| Crystal | Case | Functional | Remark | Result |
|---|---|---|---|---|
| AlN(10-10), with one F on each top Al and one H on each top N | etch step *NH + HF(g) → F (on 1 Al) + *NH-H (HF splitting its H-F bond), 0.93 nm² cell | r2SCAN+rVV10 | charges from the smooth valence density | total Bader charge of the atoms that came from the gas (at the transition state) -0.21 e |
| bare β-Si3N4(10-10) | etch step HBr(g) → Br (on 1 Si) + H (on 1 N) (HBr splitting its H-Br bond, starting over Si and N), 1.32 nm² cell | r2SCAN+rVV10 | charges from the smooth valence density | total Bader charge of the atoms that came from the gas (at the transition state) 0.03 e |
| a-SiO$_2$ (4.1 OH/nm²) | etch step (*O)2SiF2 + CHF3(g) → (*O)SiF3 + *OCHF2 (CHF3 breaking the Si-O back bond; once the site has reacted with 1 HF), at the Si that starts bonded to F at 1.57, F at 1.58, O at 1.60 and O at 1.61 Å, whose 1.61 Å bond breaks, 1.45 nm² cell | r2SCAN+rVV10 | one patch of a glass that a learned potential made; one site of one small amorphous model; the saddle may be that of another motion; the surface is metastable, as it has a lower form; charges from the smooth valence density | total Bader charge of the atoms that came from the gas (at the transition state) -0.04 e |
| unterminated a-InGaZnO$_4$ slab | etch step COF2(g) → COF (on 1 Ga and 1 O) + F (on 2 Zn) (COF2 breaking its C-F bond), 1.16 nm² cell | r2SCAN+rVV10 | one patch of a glass that a learned potential made; the saddle covers only a later part of the step; charges from the smooth valence density | total Bader charge of the atoms that came from the gas (at the transition state) -0.20 e |
| GaN(10$\bar{1}$0) with each surface Ga terminated by one F and each surface N by one H | etch step *NH + HCl(g) → Cl (on 1 Ga) + *NH-H (HCl splitting its H-Cl bond), 0.99 nm² cell | r2SCAN+rVV10 | charges from the smooth valence density | total Bader charge of the atoms that came from the gas (at the transition state) -0.09 e; total Bader charge of the atoms that came from the gas (with the products adsorbed) -0.09 e |
| fluorinated monoclinic ZrO2(-111), with 18.0 F per nm² | etch step HF(g) → F (on 1 Zr) + H (on 1 O) (HF splitting its H-F bond, starting over Zr and O), 1.33 nm² cell | r2SCAN+rVV10 | a surface atom is also pulled from its site; the product has a lower form; the surface is metastable, as it has a lower form; charges from the smooth valence density | total Bader charge of the atoms that came from the gas (with the products adsorbed) 0.08 e |
| 4H-SiC(0001) with all surface Si atoms passivated by one OH each | etch step (*C)3Si(OH) + HBr(g) → (*C)2SiBr(OH) + *CH (HBr breaking the Si-C back bond), 0.98 nm² cell | r2SCAN+rVV10 | on the hexagonally stacked one of this polytype's two terraces; charges from the smooth valence density | total Bader charge of the atoms that came from the gas (with the products adsorbed) -0.77 e |